DFT results

Crystal & Symmetry & System & Theory & Result \\
\hline
MgTi$_{2}$N$_{3}$ & C2/m & - & DFT (PBEsol) & volume per atom 9.4 Å^3/atom \\
LiLaTi$_{2}$Te$_{6}$ & Cmc2$_{1}$ & - & r2SCAN meta-GGA & volume per atom 31.5 Å^3/atom \\
LiZnGeTaN4 & I-4 & - & TASK & calculated TASK band gap indirectness (E$_{dir}$ − E$_{g}$) 0.07 eV \\
Sn$_{2}$TeI$_{2}$ & R$\bar{3}$m & wavelength: 630, thickness: 500, diameter: 5, bias: 0, gap: HSE06, bands: semilocal & a photodiode's simulation (drift-diffusion, with HSE06's gap and AMSET on r2SCAN's bands) & PD bandwidth 9.09 GHz; quantum efficiency under 630 nm illumination 100 %; efficiency-bandwidth product 9.09 GHz; J$_{sat}$ 4433.7 A/cm² \\
CsSbTe4 & P21/m & - & r2SCAN+rVV10 & volumetric mass density 5.71 g/cm³; formation energy ΔE$_{cp}$ relative to the most competing phases 13 meV atom⁻¹; atomization energy per atom 2.69 eV/atom; density of states at the Fermi level 0.03 per eV per atom \\
ScAsS & P3m1 & - & DFT (PBEsol) & formation energy per atom -1.34 eV/atom \\
Na2TaWO6 & R32 & - & r2SCAN meta-GGA & lowest principal value of ρ$_{e}$-ph at 300 K from the r2SCAN functional 19.82 μΩ·cm; ρ$_{max}$/ρ$_{min}$ over crystal directions in r2SCAN 2.65; phonon contribution to the resistivity at 77 K (Ziman formula, r2SCAN meta-GGA) 1.72 μΩ·cm; phonon-limited temperature coefficient of resistivity α (r2SCAN, 300 K) 0.484 % per K; Drude relaxation time at 300 K (r2SCAN) 18.7 fs; Drude plasma frequency calculated with r2SCAN 3.24 eV \\
Sb4O2TeSeS2 & Cm & - & HSE06+D3 & calculated E$_{g}$^dir 1.24 eV; calculated band-gap energy (incl. SOC) 1.08 eV; volumetric mass density 5.82 g/cm³; formation energy ΔE$_{cp}$ relative to the most competing phases 39 meV atom⁻¹ \\
Mg3PN & Pm-3m & - & r2SCAN meta-GGA & bulk modulus B$_{0}$ 100 GPa \\
Pb2SnGeS4 & R3m & - & HSE06 hybrid DFT & calculated energy band gap 0.67 eV \\
BiWSe2 & P-6m2 & (0001) surface & r2SCAN+rVV10 & surface formation energy 0.17 J m⁻² \\
TiVO4 & I41md & - & r2SCAN+U & formation energy per atom -2.86 eV/atom \\